DFT results

KNbS$_{2}$ (P6$_{3}$/mmc) was studied in r2SCAN+rVV10, where its calculated density equals 4.11 g/cm^3, its E$_{compound}$ − E$_{competing}$ phases equals -25 meV atom⁻¹ and its cohesive energy (E$_{coh}$) equals 4.89 eV per atom.
CsLaS$_{2}$ (R$\bar{3}$m) was studied in r2SCAN+rVV10, where its calculated density equals 4.31 g/cm^3, its E$_{compound}$ − E$_{competing}$ phases equals -128 meV atom⁻¹ and its cohesive energy (E$_{coh}$) equals 4.97 eV per atom.
Within r2SCAN+rVV10, BiO(NO3) (Pcca) is found to have a calculated density of 6.50 g/cm^3, an E$_{compound}$ − E$_{competing}$ phases of -32 meV atom⁻¹ and a cohesive energy (E$_{coh}$) of 3.94 eV per atom. In the lab, BiO(NO3) (phase not stated) shows a density of 4.93 g/cm³ (298 K).
Within r2SCAN+rVV10, Na2PbZnO4 (P2/m) is found to have a calculated density of 6.66 g/cm^3 and a cohesive energy (E$_{coh}$) of 3.84 eV per atom.
CsHf$_{2}$N$_{3}$ (P$\bar{3}$m1) was studied in r2SCAN+rVV10, where its calculated density equals 9.75 g/cm^3, its E$_{compound}$ − E$_{competing}$ phases equals -24 meV atom⁻¹ and its cohesive energy (E$_{coh}$) equals 6.32 eV per atom.
Within GGA-PBE, K$_{3}$SrAlO$_{4}$ (C2) is found to have a calculated density of 2.49 g/cm^3, an E$_{compound}$ − E$_{competing}$ phases of 145 meV atom⁻¹ and a cohesive energy (E$_{coh}$) of 4.22 eV per atom.
Within r2SCAN+rVV10, B2 LiMg (Pm$\bar{3}$m) is found to have a calculated density of 1.29 g/cm^3, an E$_{compound}$ − E$_{competing}$ phases of -8 meV atom⁻¹, a cohesive energy (E$_{coh}$) of 1.77 eV per atom and a density of states at the Fermi level of 0.39 per eV per atom.
Ba$_{2}$PbZrO$_{6}$ (Fm$\bar{3}$m) was studied in r²SCAN, where its calculated density equals 7.27 g/cm^3, its E$_{compound}$ − E$_{competing}$ phases equals -3 meV atom⁻¹ and its cohesive energy (E$_{coh}$) equals 5.70 eV per atom.
GeI$_{2}$ (R$\bar{3}$m) was studied in rev-vdW-DF2, where its calculated density equals 5.05 g/cm^3 and its E$_{compound}$ − E$_{competing}$ phases equals -135 meV atom⁻¹.
Within r²SCAN, AuBe5-type UNi$_{5}$ is found to have a calculated density of 11.71 g/cm^3, an E$_{compound}$ − E$_{competing}$ phases of 6 meV atom⁻¹, a cohesive energy (E$_{coh}$) of 5.00 eV per atom and a density of states at the Fermi level of 0.60 per eV per atom. Experimentally, it has a density of 11.31 g/cm³ (face-centered cubic).
K$_{5}$Ir$_{4}$Zn$_{2}$As$_{6}$ (I4/mmm) was studied in r2SCAN+rVV10, where its calculated density equals 6.75 g/cm^3, its E$_{compound}$ − E$_{competing}$ phases equals 65 meV atom⁻¹, its cohesive energy (E$_{coh}$) equals 3.80 eV per atom and its density of states at the Fermi level equals 0.34 per eV per atom.
KCoS$_{2}$ (P$\bar{3}$m1) was studied in r2SCAN+rVV10, where its calculated density equals 3.70 g/cm^3, its E$_{compound}$ − E$_{competing}$ phases equals 31 meV atom⁻¹ and its cohesive energy (E$_{coh}$) equals 3.84 eV per atom.
Within r2SCAN+D4, α-GeSe is found to have a calculated density of 5.22 g/cm^3 and an E$_{compound}$ − E$_{competing}$ phases of 18 meV atom⁻¹. In experiments on it, the density is 5.6 g/cm³ (orthorhombic, 298 K).
Within r²SCAN, Pt2CuGa (P4/mmm) is found to have a calculated density of 15.54 g/cm^3, an E$_{compound}$ − E$_{competing}$ phases of 57 meV atom⁻¹, a cohesive energy (E$_{coh}$) of 4.98 eV per atom and a density of states at the Fermi level of 0.22 per eV per atom.
Within BEEF-vdW, Th$_{2}$Ru$_{2}$Al (C2/c) is found to have a calculated density of 10.51 g/cm^3 and a density of states at the Fermi level of 0.86 per eV per atom.
calcite-type AlBO$_{3}$ was studied in r²SCAN, where its calculated density equals 3.60 g/cm^3, its E$_{compound}$ − E$_{competing}$ phases equals 1 meV atom⁻¹ and its cohesive energy (E$_{coh}$) equals 6.62 eV per atom.